First-principles data

NiTi2Te5 (Pm) by r2SCAN+rVV10 -> calculated density 6.43 g cm⁻³, energy relative to competing phases 10 meV atom⁻¹, atomization energy per atom 4.08 eV/atom, DOS at EF 0.39 per eV per atom
BiIr2O7 (Pbcn) by r2SCAN+rVV10 -> calculated density 9.67 g cm⁻³, energy relative to competing phases 157 meV atom⁻¹, atomization energy per atom 4.58 eV/atom, DOS at EF 0.53 per eV per atom
calcite calcium carbonate (R-3c, rhombohedral) by DFT-r2SCAN -> calculated density 2.71 g cm⁻³, energy relative to competing phases -223 meV atom⁻¹, atomization energy per atom 6.08 eV/atom; vs experiment: density = 2.7 g/cm³ (calcite), cohesive energy = 2849.3 kJ/mol (298.15 K, enthalpy of atomisation at 298 K)
Sc3Se5 (Cmcm) by r2SCAN+rVV10 -> calculated density 4.44 g cm⁻³, energy relative to competing phases 170 meV atom⁻¹, atomization energy per atom 4.95 eV/atom
FePdAs (P21/m, monoclinic) by DFT-r2SCAN -> calculated density 8.97 g cm⁻³, energy relative to competing phases 51 meV atom⁻¹, atomization energy per atom 4.07 eV/atom, DOS at EF 0.45 per eV per atom
Ni3Sc2O6 (C2/m) by r2SCAN+U -> calculated density 5.17 g cm⁻³
ZrFe4Be8 (I4/mmm) by DFT-r2SCAN -> calculated density 4.70 g cm⁻³, energy relative to competing phases 230 meV atom⁻¹, atomization energy per atom 4.22 eV/atom, DOS at EF 0.47 per eV per atom
ScAl2B6 (P6/mmm, hexagonal) by DFT-r2SCAN -> calculated density 3.38 g cm⁻³, energy relative to competing phases 39 meV atom⁻¹, atomization energy per atom 5.70 eV/atom, DOS at EF 0.18 per eV per atom
NiB3 (P-1, triclinic) by DFT-r2SCAN -> calculated density 4.78 g cm⁻³, energy relative to competing phases 96 meV atom⁻¹, atomization energy per atom 5.83 eV/atom, DOS at EF 0.14 per eV per atom
MnNbO3 (P-1, triclinic) by r2SCAN+U -> calculated density 5.53 g cm⁻³, energy relative to competing phases 43 meV atom⁻¹
CaBe4CN2 (R-3m, rhombohedral) by DFT-r2SCAN -> calculated density 2.94 g cm⁻³, energy relative to competing phases 60 meV atom⁻¹, atomization energy per atom 5.15 eV/atom
Ta2NiO4Se2 (P-1, triclinic) by r2SCAN+rVV10 -> calculated density 7.55 g cm⁻³, energy relative to competing phases 148 meV atom⁻¹, atomization energy per atom 6.30 eV/atom